First-principles data

compound  symmetry  system  functional  remark  result  expt.
Rb2LaBiSe4  P2/m, no. 10  zinc-on-bismuth substitution, site fraction 1/4  HSE06  -  length of lattice vector a 7.596 Å; unit-cell parameter b 4.426 Å; c-axis length 8.338 Å; average distance from the impurity site to the 6 nearest atoms 2.938 Å; ΔV_atom/V_atom 0.358 %  -
Mg3Cd4S6Se  Cm, no. 8  indium-on-cadmium substitution (site 1 of 4), site fraction 1/8  r2SCAN  -  length of lattice vector a 13.70 Å; unit-cell parameter b 4.130 Å; c-axis length 12.39 Å; average distance from the impurity site to the 4 nearest atoms 2.669 Å; ΔV_atom/V_atom 1.254 %  -
SrRu2GeP  I4mm, no. 107  iron-on-ruthenium substitution, site fraction 1/10  r2SCAN  -  length of lattice vector a 4.147 Å; c-axis length 10.66 Å; average distance from the impurity site to the 4 nearest atoms 2.294 Å; ΔV_atom/V_atom -0.737 %  -
In5BN3P3  P3m1, no. 156  magnesium-on-indium substitution (site 4 of 5), with 5% magnesium  r2SCAN  -  length of lattice vector a 3.660 Å; c-axis length 18.57 Å; average distance from the impurity site to the 4 nearest atoms 2.151 Å; ΔV_atom/V_atom -0.997 %  -
Cu6InSn  P-6m2, no. 187  -  r2SCAN  doubtful: the k-mesh, or the interpolation on it, may be too coarse  length of lattice vector a 5.459 Å; c-axis length 4.323 Å  -
rutile vanadium dioxide  -  -  r2SCAN  -  length of lattice vector a 4.540 Å; c-axis length 2.829 Å  a = 4.54 Å (rutile, X-ray diffraction)
ilmenite nickel titanate  -  manganese-on-titanium substitution, with 25% manganese  HSE06  not the ground state  length of lattice vector a 4.994 Å; c-axis length 13.74 Å; average distance from the impurity site to the 6 nearest atoms 1.910 Å; ΔV_atom/V_atom -1.453 %  -
InGa3P2Sb2  P-4m2, no. 115  -  r2SCAN  -  length of lattice vector a 4.179 Å; c-axis length 11.80 Å  -
Pt5Ag3  Cm, no. 8  -  r2SCAN  -  length of lattice vector a 5.660 Å; unit-cell parameter b 16.12 Å; c-axis length 2.782 Å  -
HfZrMoRh  F-43m, no. 216  -  r2SCAN  -  length of lattice vector a 6.560 Å  -
Cs3SO4F  P-43m  Se substituting for F, 1 in 4  r2SCAN  -  length of lattice vector a 6.052 Å; average distance from the impurity site to the 6 nearest atoms 3.275 Å; ΔV_atom/V_atom 5.949 %  -
Sn5Ge11  Pm, no. 6  silicon-on-tin substitution (site 5 of 5), site fraction 1/10  r2SCAN  -  length of lattice vector a 7.270 Å; unit-cell parameter b 4.189 Å; c-axis length 13.72 Å; average distance from the impurity site to the 4 nearest atoms 2.539 Å; ΔV_atom/V_atom -1.858 %  -
AgCu2PS4  Pmn21  Mn substituting for Cu, 1 in 8  r2SCAN  -  length of lattice vector a 7.639 Å; unit-cell parameter b 6.289 Å; c-axis length 6.272 Å; average distance from the impurity site to the 4 nearest atoms 2.369 Å; ΔV_atom/V_atom 1.999 %  -
A15 V3Ir  Pm-3n, no. 223  lead-on-vanadium substitution, site fraction 1/24  r2SCAN  -  length of lattice vector a 4.790 Å; average distance from the impurity site to the 14 nearest atoms 2.853 Å; ΔV_atom/V_atom 2.161 %  -
Y4RhNi3  Pmm2  -  r2SCAN  -  length of lattice vector a 3.834 Å; unit-cell parameter b 4.067 Å; c-axis length 10.47 Å  -
ZrRuI6  P31m, no. 157  -  r2SCAN+D3(BJ)  -  length of lattice vector a 7.195 Å; c-axis length 6.499 Å  -
La5Y3S8  R-3m  P substituting for S (next to 3 La and 3 Y), 6.25% P  r2SCAN  -  length of lattice vector a 8.106 Å; c-axis length 20.19 Å; average distance from the impurity site to the 6 nearest atoms 2.855 Å; ΔV_atom/V_atom 0.460 %  -
BaRh2In5  Immm, no. 71  -  r2SCAN  -  length of lattice vector a 4.430 Å; unit-cell parameter b 7.779 Å; c-axis length 11.23 Å; calculated density 7.874 g/cm3; mean nearest-neighbor separation 2.763 Å; separation of the closest pair of atoms 2.570 Å  -
periclase (magnesium oxide)  -  -  r2SCAN  -  length of lattice vector a 4.204 Å  a = 4.21 Å (NaCl type, 273 K, regression of lattice parameter data, value at 0 C)
Cr3Si-type Mo3Pt  -  iron-on-molybdenum substitution, site fraction 1/24  r2SCAN  -  length of lattice vector a 4.976 Å; average distance from the impurity site to the 14 nearest atoms 2.873 Å; ΔV_atom/V_atom -0.495 %  -
WAl  -  (001)-cut slab, around 11 Å in thickness  PBEsol  -  length of lattice vector a 4.390 Å; mean nearest-neighbor separation 2.656 Å; vertical distance between the top and bottom atoms 9.437 Å  -
SnPtSe4  P-3m1  Bi substituting for Se (site 4 of 4), 1 in 24  rVV10  -  length of lattice vector a 3.896 Å; c-axis length 22.19 Å; average distance from the impurity site to the 3 nearest atoms 3.098 Å; ΔV_atom/V_atom 0.424 %  -
Na2LiTaS4  P-42m  -  r2SCAN  -  length of lattice vector a 6.867 Å; c-axis length 6.091 Å  -
ramsdellite TiO2  Pnma  Cu substituting for Ti, 1 in 8  HSE06  -  length of lattice vector a 9.531 Å; unit-cell parameter b 2.937 Å; c-axis length 4.916 Å; average distance from the impurity site to the 6 nearest atoms 1.964 Å; ΔV_atom/V_atom 0.980 %  -